Calculated properties

Within B2GP-PLYP-D3(BJ)//ωB97X-D3(BJ), gaseous WCl(NH2) (name: amidochlorotungsten) (remark: not checked against measurements; a ground state's spin is unsure) is found to have an ionization energy without geometry relaxation of 7.78 eV, an adiabatic IE of 7.22 eV, a VEA of 1.10 eV and an adiabatic electron affinity (EA_a) of 1.29 eV.